Simulation summary

PET-MAD-S 1.6 (machine-learned potential) predicts that B8 N7 P1 (Pm) (-0.8% [010] uniaxial strain) has a strain energy per atom of 0.873 meV/atom and an axial stress under uniaxial loading (tensile positive) of -5.518 GPa.

non-SCC DFTB+LJ (tight binding) gives an isolated sheet of molybdenum disulphide (both in-plane lattice constants changed by +0.5%) a strain energy per atom of 1.430 meV/atom and an average in-plane stress (tensile positive) of 1.432 N/m.

DFT (PBEsol) gives an isolated sheet of S4 Sn1 Zr1 (ΔL/L0 = +2.4% along the in-plane direction orthogonal to a shortest lattice vector, other dimensions clamped) a strain energy per atom of 3.435 meV/atom and a 2D uniaxial stress σ (positive in tension) of 1.334 N/m.

rigid-ion Morse (force field) gives Ge1 O4 Si1 (I4₁md) (+0.75% [001] uniaxial strain) a strain energy per atom of 0.689 meV/atom and an axial stress under uniaxial loading (tensile positive) of 3.264 GPa.

PET-OMat-S (machine-learned potential) gives Ge4 Sc1 Ta1 (F222) (+1.6% [100] uniaxial strain) a strain energy per atom of 2.606 meV/atom and an axial stress under uniaxial loading (tensile positive) of 2.950 GPa.

DFT (PBE) gives C1 Ge1 Si10 (Cm) (+3.38% [010]/[001] shear strain) a strain energy per atom of 3.404 meV/atom and a shear component of the stress tensor of 1.707 GPa.

DFT (r2SCAN) gives an isolated sheet of Hf2 S10 Zr3 (both in-plane lattice constants changed by +1.2%) a strain energy per atom of 3.640 meV/atom and an average in-plane stress (tensile positive) of 1.177 N/m.

MACE-MPA-0 (machine-learned potential) predicts that O5 V1 W1 (Pmn2₁) ((001) plane strained biaxially by +2.4%) has a strain energy per atom of 11.01 meV/atom and an average in-plane normal stress (+ tensile, − compressive) of 4.955 GPa.

DFT (PBE) gives an isolated sheet of As1 N2 Sb1 (both in-plane lattice constants changed by +1.5%) a strain energy per atom of 3.361 meV/atom and an average in-plane stress (tensile positive) of 1.140 N/m.

DFT (PBEsol) predicts that cubic STO (Pm-3m) (+1.5% biaxial (111) strain at constant perpendicular cell length) has a strain energy per atom of 6.688 meV/atom and an average in-plane normal stress (+ tensile, − compressive) of 6.228 GPa.

SevenNet-0+D3(BJ) (machine-learned potential) gives Mo2 S1 Se1 Te2 (P3m1) ((0001) plane strained biaxially by -0.75%) a strain energy per atom of 1.480 meV/atom and an average in-plane normal stress (+ tensile, − compressive) of -1.486 GPa.

PET-OMAD-S+D3(BJ) (machine-learned potential) predicts that Ge1 Os1 (P2₁3) (+1.6% biaxial (111) strain at constant perpendicular cell length) has a strain energy per atom of 9.330 meV/atom and an average in-plane normal stress (+ tensile, − compressive) of 6.525 GPa.

SevenNet-l3i5 (machine-learned potential) gives Au1 In1 Mn1 Zr1 (P4mm) ((110) plane strained biaxially by +2%) (remark: doubtful: it relaxed to a cell whose proportions differ from the given one's by over 8%) a strain energy per atom of 5.813 meV/atom and an average in-plane normal stress (+ tensile, − compressive) of 2.397 GPa.

DFT (PBE) gives Cd5 Hg3 S7 Se1 (R3m) (+1.5% [0001] uniaxial strain) a strain energy per atom of 1.182 meV/atom and an axial stress under uniaxial loading (tensile positive) of 0.958 GPa.

GFN1-xTB (tight binding) gives wurtzite aluminum arsenide ((10-10) plane strained biaxially by -2%) a strain energy per atom of 6.462 meV/atom and an average in-plane normal stress (+ tensile, − compressive) of -2.403 GPa.

PET-OMAD-S (machine-learned potential) predicts that a sheet of LiBiBr4 (+0.5% biaxial strain in its plane) has a strain energy per atom of 0.166 meV/atom and an average in-plane stress (tensile positive) of 0.112 N/m.

MACE-MPA-0 (machine-learned potential) predicts that Cd1 Sn1 Te4 Tl2 (I-42m) (uniaxial [110] strain of +1.5%, laterally clamped) has a strain energy per atom of 0.654 meV/atom and an axial stress under uniaxial loading (tensile positive) of 0.395 GPa.

DFT-LDA predicts that WMoS2Se2 (P-6m2) (-4.5% biaxial strain in the (0001) plane, other dimensions held) has a strain energy per atom of 72.81 meV/atom and an average in-plane normal stress (+ tensile, − compressive) of -15.40 GPa.

DFT (r2SCAN) predicts that bixbyite lanthana ((111) plane strained biaxially by +0.8%) has a strain energy per atom of 1.383 meV/atom and an average in-plane normal stress (+ tensile, − compressive) of 1.493 GPa.

DFT-LDA gives In1 N2 Sc1 (C2/m) (+1% biaxial (001) strain at constant perpendicular cell length) a strain energy per atom of 3.497 meV/atom and an average in-plane normal stress (+ tensile, − compressive) of 4.658 GPa.

DFT (PBEsol) predicts that Ge5 N8 Si1 (R-3m) ((10-10) plane strained biaxially by -1%) has a strain energy per atom of 3.641 meV/atom and an average in-plane normal stress (+ tensile, − compressive) of -5.866 GPa.

DFT (PBEsol) gives Al3 As1 In5 P7 (Cm) (+3% biaxial (001) strain at constant perpendicular cell length) a strain energy per atom of 19.88 meV/atom and an average in-plane normal stress (+ tensile, − compressive) of 4.233 GPa.

DFT (r2SCAN) predicts that cubic aluminum antimonide ((001) plane strained biaxially by +1.5%) has a strain energy per atom of 3.490 meV/atom and an average in-plane normal stress (+ tensile, − compressive) of 1.268 GPa.

DFT (PBEsol) predicts that Al3 In1 N4 (Cm) (-3% [010] uniaxial strain) has a strain energy per atom of 9.164 meV/atom and an axial stress under uniaxial loading (tensile positive) of -8.431 GPa.

CHGNet 0.3.0 (machine-learned potential) gives a sheet of WMoTe4 (+2.4% biaxial strain in its plane) a strain energy per atom of 7.526 meV/atom and an average in-plane stress (tensile positive) of 1.194 N/m.

GFN1-xTB (tight binding) predicts that Mo2 Nb1 S8 W1 (P3m1) ((0001) plane strained biaxially by +1.5%) has a strain energy per atom of 4.669 meV/atom and an average in-plane normal stress (+ tensile, − compressive) of 2.728 GPa.

PBE+D3(BJ) predicts that tetragonal tin monoxide ((001) plane strained biaxially by +1.5%) has a strain energy per atom of 3.609 meV/atom and an average in-plane normal stress (+ tensile, − compressive) of 2.366 GPa.

SevenNet-0 (machine-learned potential) gives Nb2P5 (Pnma) (+0.5% biaxial strain in the (001) plane) a strain energy per atom of 0.481 meV/atom and an average in-plane normal stress (+ tensile, − compressive) of 0.951 GPa.

DFT (PBE) predicts that Al3AsSb2 (P3m1) (+3% biaxial strain in the (11-20) plane) has a strain energy per atom of 17.12 meV/atom and an average in-plane normal stress (+ tensile, − compressive) of 3.119 GPa.

PET-OMat-S (machine-learned potential) predicts that Pb6 S3 Se1 Te2 (P2/m) (+3% biaxial (001) strain at constant perpendicular cell length) has a strain energy per atom of 16.10 meV/atom and an average in-plane normal stress (+ tensile, − compressive) of 2.614 GPa.

DFT-LDA predicts that Al2 As1 Sb1 (R3m) ((0001) plane strained biaxially by -0.75%) has a strain energy per atom of 1.289 meV/atom and an average in-plane normal stress (+ tensile, − compressive) of -1.035 GPa.

PET-OMat-S (machine-learned potential) gives erbium monosulfide (F-43m) ((001) plane strained biaxially by -1.5%) a strain energy per atom of 2.799 meV/atom and an average in-plane normal stress (+ tensile, − compressive) of -1.070 GPa.